Compound & Space group & System & Theory & Remark & Result \\
\hline
Ti5NbCo6 & Immm & - & N12 & - & D(E) averaged from about 0.4 eV below to about 0.4 eV above E$_{F}$ 0.966 states/eV per atom \\
Mn$_{3}$Fe$_{3}$CoPt & Pmm2 & Pt$_{Co}^{0}$, 32-atom cell & DFT-PBEsol & doubtful & D(E) averaged from about 0.4 eV below to about 0.4 eV above E$_{F}$ 0.965 states/eV per atom; spin polarization ratio near the Fermi energy -19.91 %; net spin magnetic moment per cell 5.906 μB; max. atomic spin moment m$_{s}$ 2.586 μB \\
Y$_{2}$Au$_{2}$Hg$_{3}$ & C2/m & - & DFT (r2SCAN) & - & average volume per atom 23 Å^3/atom \\
Cu$_{3}$AsS$_{4}$ & P$\bar{4}$3m & Zn$_{As}$, 1 in 8 & hybrid DFT (HSE06) & - & D(E) averaged from about 0.4 eV below to about 0.4 eV above E$_{F}$ 0.275 states/eV per atom \\
BeHgZn3Te5 & Imm2 & - & MACE-MPA-0 (machine-learned potential) & without LO-TO splitting & ω$_{max}$(Γ) 464 cm^-1 \\
Mg$_{2}$Ga$_{2}$Al$_{3}$ & C2/m & - & DFT-PBEsol & - & D(E) averaged from about 0.4 eV below to about 0.4 eV above E$_{F}$ 0.308 states/eV per atom \\
YPt$_{2}$Al$_{3}$ & P$\bar{3}$m1 & N$_{i}^{0}$, 54-atom cell & BEEF-vdW & - & D(E) averaged from about 0.4 eV below to about 0.4 eV above E$_{F}$ 0.364 states/eV per atom \\
Pt$_{2}$CuAl & P4/mmm & Si$_{Al}$, 25% Si & DFT (LDA) & - & D(E) averaged from about 0.4 eV below to about 0.4 eV above E$_{F}$ 0.224 states/eV per atom \\
Ga3AlBAs5 & Cm & (010) surface, 5.8 Å film & hybrid DFT (HSE06) & - & γ$_{surf}$ 0.7 J/m2 \\
Mg$_{2}$ZrPb & P4/mmm & - & PET-MAD-S 1.6 (machine-learned potential) & - & average volume per atom 22 Å^3/atom \\
Li$_{4}$Tl$_{2}$ICl$_{5}$ & I$\bar{4}$2m & - & DFT (r2SCAN) & - & G$_{Hill}$ 8.85 GPa; polycrystalline Young's modulus (Hill) 23.53 GPa; enthalpy of mixing ΔH$_{mix}$ from the P$\bar{4}$m2 end members Li$_{2}$TlI$_{3}$ and Li$_{2}$TlCl$_{3}$ 28.89 meV atom⁻¹; Poisson's ratio ν$_{H}$ in the Hill approximation 0.329; aggregate compressional wave velocity V$_{P}$ 2.914 km s⁻¹; transverse wave speed c$_{T}$ in a polycrystalline solid 1.471 km s⁻¹ \\
La$_{4}$GeAsS$_{2}$ & P2/m & V$_{As}^{0}$, 32-atom cell, from the pure elements & hybrid DFT (HSE06) & doubtful: it includes the strain energy of another functional's geometry & defect formation energy 4.1 eV \\